Simulation summary

Within r2SCAN-L, Zr6Ge2Al (space group P-62m, No. 189) is found to have a volume of 20.6 Å³ per atom. CrB-type niobium monoboride (-0.8% (001) biaxial strain) was studied in DFT (r2SCAN), where its density of states within about 0.2 eV of the Fermi level equals 0.221 states/eV per atom, its mean Fermi velocity equals 6.250 10⁵ m/s, its energy relative to the unstrained cell equals 2.730 meV/atom and its mean in-plane stress, positive in tension equals -4.893 GPa. Within DFT (PBEsol), Pt2CdZn (space group P4/mmm) is found to have a resistivity times mean free path, ρλ (in the basal plane) of 12.53 10⁻¹⁶ Ω m² and a resistivity times mean free path, ρλ (along c) of 9.144 10⁻¹⁶ Ω m². In3NSb2 (space group I-4m2, No. 119) was studied in DFT (r2SCAN), where its density equals 6.102 g/cm³, its mean distance to the nearest neighbour equals 2.550 Å, its lattice constant a equals 4.271 Å, its lattice constant c equals 17.96 Å and its mean distance from the N site to its 4 nearest neighbours equals 2.333 Å. Pb4Be2S3Se3 (space group C2/m) was studied in r2SCAN-L (remark: doubtful: it includes the strain energy of another functional's geometry), where its energy of formation equals -0.61 eV per atom. Within DFT (LDA), NaLiSe (space group P4/nmm, No. 129) is found to have an energy of formation of -1.20 eV per atom. Hg7STe6 (space group R-3m, No. 166) was studied in DFT (r2SCAN), where its density equals 9.601 g/cm³, its mean distance to the nearest neighbour equals 2.985 Å, its lattice constant a equals 4.240 Å, its lattice constant c equals 73.38 Å and its mean distance from the Hg site to its 6 nearest neighbours equals 3.009 Å. Within MS0, RuIr2 (space group I4/mmm, No. 139) (in the RuPt2 lattice) is found to have a density of states within about 0.2 eV of the Fermi level of 0.826 states/eV per atom and a mean Fermi velocity of 6.536 10⁵ m/s. ScInZr2O4 (space group Cmmm, No. 65) was studied in rMS-RPBEl, where its energy of formation equals -2.06 eV per atom. Within hybrid DFT (HSE06), Ir5Pt (space group P4/mmm) is found to have a density of states within about 0.2 eV of the Fermi level of 0.801 states/eV per atom. Pt4GeSi (space group P4/mmm, No. 123) was studied in DFT (r2SCAN), where its energy of formation equals -0.60 eV per atom. Within DFT (LDA), BaScLiSSe2 (space group Cmcm) (+2% biaxial strain in the (100) plane, other dimensions held) is found to have a calculated smallest direct gap of 1.445 eV. Within HSE06+D3(BJ), KSnFI2 (space group P21/m, No. 11) (-1.5% (001) biaxial strain) is found to have a lowest optical phonon at the zone centre (negative if imaginary) of 42.93 cm⁻¹. tin(II) bromide (SnBr2) (space group C2/m, No. 12) (uniaxial strain ε = +0.75% along [100]) was studied in r2SCAN+rVV10 (remark: without LO-TO splitting), where its top optical phonon equals 165 cm⁻¹. MgBe2S3 (space group Cc) was studied in PET-OMAD-S (machine-learned potential) (remark: without LO-TO splitting), where its top optical phonon equals 560 cm⁻¹. BaSiN2 (space group I-42d) (+0.8% biaxial strain in the (110) plane) was studied in DFT (r2SCAN), where its static permittivity equals 25.6. Within hybrid DFT (HSE06), Fe3PbSi2 (space group P-6m2, No. 187) is found to have an energy of formation of 0.19 eV per atom. Within DFT (r2SCAN), ilmenite nickel titanate (uniaxial strain ε = +1.5% along [1-100]) (remark: not the ground state) is found to have a lowest optical phonon at the zone centre (negative if imaginary) of 192.9 cm⁻¹. HgCu (space group R-3m) was studied in DFT (PBEsol), where its volume equals 15.7 Å³ per atom. Within HSEsol+SOC, tungsten(III) oxide (W2O3) (space group R-3c, No. 167) is found to have a density of states within about 0.4 eV of the Fermi level of 0.073 states/eV per atom. Al6BAs7 (space group R3m, No. 160) was studied in hybrid DFT (HSE06), where its calculated smallest direct gap equals 1.042 eV and its hole mass (harmonic mean over directions) equals 0.257 m_e. CaZnGa3 (space group I-4m2, No. 119) was studied in AM05, where its density of states within about 0.2 eV of the Fermi level equals 0.196 states/eV per atom. SrMgTl2Cl6 (space group R-3, No. 148) was studied in DFT (r2SCAN), where its calculated band gap equals 4.75 eV. Within DFT (LDA), Sn3Te4 (space group R-3m) (remark: doubtful: it includes the strain energy of another functional's geometry) is found to have an energy of formation of -0.22 eV per atom.